First-principles data

InPtF$_{6}$ (#12) by r2SCAN+rVV10 (remark: elastically unstable) => C46 4.7 GPa
C$_{20}$H$_{22}$Ag$_{2}$F$_{12}$O$_{4}$S$_{4}$ (#2) by r2SCAN+rVV10 => C11 25.1 GPa, C12 7.0 GPa, C13 8.8 GPa, C22 17.7 GPa, C23 12.5 GPa, C33 23.9 GPa
TaGe (#71) by DFT (r2SCAN) => C11 215 GPa, C12 91.5 GPa, C13 117 GPa, C22 297 GPa, C23 144 GPa, C33 406 GPa
CaBi2RhO6 (P21/c) by DFT (r2SCAN) => C11 166 GPa, C12 46.6 GPa, C13 40.2 GPa, C22 151 GPa, C23 36.6 GPa, C33 144 GPa
Al$_{4}$PdRu$_{3}$ (#47) by DFT (r2SCAN) => C44 120 GPa, C55 124 GPa, C66 127 GPa
CrZrSnO6 (P42nm) by r2SCAN+U => C11 281 GPa, C12 189 GPa, C13 161 GPa, C33 417 GPa, C44 75.4 GPa, C66 210 GPa
SnAu$_{6}$Mg$_{2}$ (#12) by DFT (r2SCAN) (remark: elastically unstable) => C46 11.8 GPa
Au$_{2}$Cu$_{2}$Pd$_{3}$ (#12) by DFT (r2SCAN) => C44 71.4 GPa, C55 43.5 GPa, C66 61.7 GPa, C15 -17.6 GPa, C25 -7.5 GPa, C35 31.3 GPa
C$_{6}$H$_{5}$O$_{7}$PSSn$_{2}$ (#2) by r2SCAN+rVV10 => C11 39.7 GPa, C12 12.4 GPa, C13 27.6 GPa, C22 27.7 GPa, C23 30.3 GPa, C33 82.2 GPa
Ir$_{3}$B$_{2}$ (#74) by DFT (r2SCAN) => C44 31.1 GPa, C55 172 GPa, C66 106 GPa
Au$_{5}$Pd$_{5}$Mg$_{2}$ (#12) by DFT (r2SCAN) => C44 68.0 GPa, C55 63.6 GPa, C66 62.8 GPa, C15 -1.8 GPa, C25 0.6 GPa, C35 -2.8 GPa
CuLuS$_{2}$ (#62) by DFT (r2SCAN) => C11 120 GPa, C12 48.3 GPa, C13 60.6 GPa, C22 141 GPa, C23 50.6 GPa, C33 146 GPa